Simulation summary

According to r²SCAN+U+rVV10, In4VCl6 in P4/mnc has a mean Bader charge on indium atoms of 0.77 e, a mean Bader charge on vanadium atoms of 1.44 e and a mean Bader charge on chlorine atoms of -0.76 e.
At the r²SCAN+rVV10 level, Nb2WTe4Se2 in R3m, #160 shows a mean Bader charge on niobium atoms of 1.15 e, a mean Bader charge on tungsten atoms of 1.23 e, a mean Bader charge on tellurium atoms of -0.57 e and a mean Bader charge on selenium atoms of -0.62 e.